DFT results

| crystal | case | theory | remark | shift on doping of the fourth-lowest level into which the conduction band edge splits (minority spin) [eV] | spectral weight of the fourth-lowest level into which the conduction band edge splits (minority spin) [%] | shift on doping of the fifth-lowest level into which the conduction band edge splits (minority spin) [eV] | spectral weight of the fifth-lowest level into which the conduction band edge splits (minority spin) [%] |
|---|---|---|---|---|---|---|---|
| InAlP$_2$:C (P-4m2, 12.5% of Al sites, [C] = 1.4×10²¹ cm⁻³) | ordered alloy, periodic array of neutral dopants, at the undoped r2SCAN lattice, site symmetry m, no spin-orbit coupling | HSE06 on r2SCAN geometries | not checked against measurements; another form is close in energy, and other methods may prefer it; the conduction band edge is ill-defined | 0.240 | 11 | 0.468 | 13 |